{"compound": "BHCl adsorbed on Ru(0001)", "method": "rev-vdW-DF2", "net Bader charge of the adsorbate [e]": -0.23, "adsorption-induced work function change at a coverage of one adsorbate per 1.02 nm² [eV]": -0.14, "highest adsorbate normal-mode frequency (harmonic approximation) [cm⁻¹]": 1687}
{"compound": "V(NEtMe)4 adsorbed on α-cristobalite SiO2(101) with 4.9 single silanols per nm²", "system": "intact molecule, surface coverage 0.61 nm^-2", "method": "r²SCAN+rVV10", "net Bader charge of the adsorbate [e]": 0.11, "vacuum level shift ΔE_vac due to adsorption [eV]": -0.59, "absolute net spin population of the adsorbate from Hirshfeld analysis [μ_B]": 1.03}